Calculated properties

gaseous dimethylcadmium (CdMe2), Cd atom (bonded to 2 C), isolated molecule by r2SCAN+rVV10 -> bond distance R(Cd–C) 2.11 Å